Calculated properties

When tetragonal VTiSi [P4/nmm] is calculated with DFT-PBEsol, the N(E) within ~0.2 eV of E_F is 0.517 states/eV per atom. We ran BEEF-vdW on monoclinic WNbSe4 [Cm] and found that its N(E) within ~0.2 eV of E_F is 0.458 states/eV per atom.